With RPBE on r²SCAN geometries, we obtain for substitutional V on the Ti site in amorphous TiN (site-averaged) (remark: not checked against measurements; a learned potential made the glass; sites were chosen for an easy hop of the host's atom) an E_bind to an adjacent Ti vacancy (> 0 for attraction) of 0.03 eV, a ΔE‡ for the hop into a neighboring Ti vacancy of 1.20 eV and an activation energy offset from titanium self-diffusion by vacancy hopping (migration energy difference minus vacancy binding energy) of 0.03 eV.